formula; symmetry; method; result
YAgSn; P6₃mc, no. 186; the RPA on formation and cohesion (on PBEsol's orbitals); RPA atomization energy per atom 3.97 eV atom⁻¹
CaAgBi; P63mc; the RPA on formation and cohesion (on PBEsol's orbitals); "RPA atomization energy per atom 2.85 eV atom⁻¹; RPA formation energy -0.61 eV atom⁻¹"
YCo₂Si₂; I4/mmm, no. 139; the RPA on formation and cohesion (on PBEsol's orbitals); RPA atomization energy per atom 5.04 eV atom⁻¹
SnTe2S6; R-3; the RPA on formation and cohesion (on PBEsol's orbitals); RPA atomization energy per atom 2.72 eV atom⁻¹